Computed values

Calculations on orthorhombic SrP2O3N2 (Pmc2_1) with PBE yield a formation energy of -1.77 eV atom⁻¹.

With PBE, we obtain for tetragonal La2ReO5 (I4/m) a formation energy of -2.82 eV atom⁻¹.

Calculations on monoclinic Ni2Mn3O8 (C2/m) with PBE yield a formation energy of -1.38 eV atom⁻¹.

Calculations on tetragonal UBe2Ge2 (I4/mmm) with PBE yield a formation energy of -0.09 eV atom⁻¹.

Calculations on rhombohedral MgSn2Cl6 (R3) with r2SCAN+rVV10 yield a formation energy of -1.53 eV atom⁻¹.

With PBE, we obtain for hexagonal CsAl(SeO3)2 (P6_3mc) a formation energy of -1.55 eV atom⁻¹.

Calculations on tetragonal BaAl2ThO6 (P4/mmm) with r2SCAN yield a formation energy of -3.50 eV atom⁻¹.

With r2SCAN+D4, we obtain for cubic SBr4 (P-43m) a formation energy of -0.02 eV atom⁻¹.